Compound & Space group & Method & Hole mass (harmonic mean over directions) [m_e] \\
\hline
Li$_{2}$SnMoO$_{6}$ & No. 146 & AM05 & 1.894 \\
wurtzite-derived zinc silicon nitride & - & SCAN & 1.176 \\